Simulation summary

MoO2Cl2 (space group Pmc21) by DD-r2SCANH+SOC -> calculated electronic band gap 4.37 eV
indium aluminum sulfide In3AlS6 (space group Cm, monoclinic), at a pressure of 6 GPa by r2SCAN+D3(BJ) (remark: doubtful: two programs disagree under rVV10) -> calculated electronic band gap 0.52 eV
pyrite-type GeN2 (space group Pa-3, cubic), at a pressure of 20 GPa by HSE -> calculated electronic band gap 4.59 eV
BaAgSeF (space group P4/nmm, tetragonal), uniaxial ε_[100] = +3%, ε⊥ = 0 by M06-SX -> calculated electronic band gap 2.24 eV
francium gold sulfide FrAu3S2 (space group P-3m1, trigonal), at the lattice parameters of FrAg3S2 by DD-RSH-CAM+SOC -> calculated electronic band gap 2.95 eV
Ti2AlN (space group C2/m) by GGA-PBEsol -> calculated electronic band gap 0.00 eV [experiment: Ti2AlN (MAX phase, P63/mmc): band gap = 0 eV (a metal, no gap)]
MgCd2ZnSO3 (space group Pm, monoclinic), -0.8% [010] uniaxial strain by r²SCAN -> calculated electronic band gap 0.87 eV
MgZnO2 (space group P-4m2), at 4.5 GPa by DSH -> calculated electronic band gap 5.24 eV [experiment: Mg0.5Zn0.5O (alloy): band gap = 4.5 eV (film, metastable solid solution)]